DFT results

crystal  system  functional  remark  result
Ti at the Σ5 (001) twist boundary in face-centred cubic Cu  one solute atom per 0.64 nm²  RPBE  only its sign in r2SCAN was checked against measurements  change in ideal work of separation per segregant atom, Rice-Wang thermodynamic model, segregant at its most favourable site on either fracture surface (negative if embrittling) 0.12 eV
H-doped Σ19 (116)[1-10] symmetric tilt grain boundary in bcc Mo  one solute atom per 0.61 nm²  r²SCAN  only its sign was checked against measurements  change in ideal work of separation per segregant atom, Rice-Wang thermodynamic model, segregant at its most favourable site on either fracture surface (negative if embrittling) -0.34 eV; change in work of separation per unit area (solute at its most stable site on either fracture surface) -0.09 J/m^2